gas-phase ion-pair formation e⁻ + CF3CH=CF2 → CF3CCF2⁺ (rearranged) + H⁻ + e⁻, parent molecule: 1,1,3,3,3-pentafluoropropene by ωB97M-V//ωB97X-D3(BJ) (remark: not checked against measurements) => reaction threshold energy from thermochemistry at 0 K 11.94 eV
the gas-phase dissociative ionization e⁻ + AlH(tBu) → Al(tBu)⁺ + H + 2 e⁻ by r²SCAN-D4//ωB97X-D3(BJ) (remark: not checked against measurements) => reaction threshold energy from thermochemistry at 0 K 9.01 eV
the gas-phase dissociative ionization e⁻ + Mn(CO) → Mn⁺ + CO + 2 e⁻ by B2GP-PLYP-D3(BJ)//ωB97X-D3(BJ) (remark: not checked against measurements) => reaction threshold energy from thermochemistry at 0 K 7.37 eV
gas-phase ion-pair formation e⁻ + ZnEt(NiPr2) → ZnEt⁻ + NiPr2⁺ (rearranged) + e⁻ by B2GP-PLYP-D3(BJ)//ωB97X-D3(BJ) (remark: not checked against measurements) => reaction threshold energy from thermochemistry at 0 K 7.42 eV
dissociative electron attachment to gas-phase SbHF2 yielding F⁻ and SbHF by ωB97M-V//ωB97X-D3(BJ) (remark: not checked against measurements) => reaction threshold energy from thermochemistry at 0 K 1.27 eV
gas-phase reaction e + NbOCl2 → NbCl2 + O⁺ + 2e by CCSD(T)//ωB97X-D3(BJ) (remark: not checked against measurements; a large triples correction) => reaction threshold energy from thermochemistry at 0 K 20.96 eV
gas-phase electron-impact dissociative ionization Rh(N2) + e⁻ → Rh⁺ + N2 + 2e⁻ by ωB97M-V//ωB97X-D3(BJ) (remark: not checked against measurements; an atom's spin-orbit lowering may be too small) => reaction threshold energy from thermochemistry at 0 K 8.07 eV
gas-phase ion-pair formation e⁻ + TiCpCl2 → TiCpCl⁺ + Cl⁻ + e⁻ by r²SCAN-D4//ωB97X-D3(BJ) (remark: not checked against measurements) => reaction threshold energy from thermochemistry at 0 K 7.75 eV
the gas-phase dissociative electron attachment e⁻ + SbHMe → SbMe + H⁻ by ωB97M-V//ωB97X-D3(BJ) (remark: not checked against measurements) => reaction threshold energy from thermochemistry at 0 K 1.87 eV
gas-phase dissociative electron attachment e⁻ + GaH2Me → GaHMe⁻ + H by CCSD(T)//ωB97X-D3(BJ) (remark: not checked against measurements) => reaction threshold energy from thermochemistry at 0 K 2.38 eV
gas-phase dissociative ionization e⁻ + Ge(SiMe3)Cl3 → Ge(SiMe3)Cl2 + Cl⁺ + 2 e⁻ by PBE0-D3(BJ)//ωB97X-D3(BJ) (remark: not checked against measurements) => reaction threshold energy from thermochemistry at 0 K 16.84 eV
the gas-phase dissociative ionization e⁻ + IrMeF → IrF⁺ + CH3 + 2 e⁻ by r²SCAN-D4//ωB97X-D3(BJ) (remark: not checked against measurements; a ground state's spin is unsure) => reaction threshold energy from thermochemistry at 0 K 12.27 eV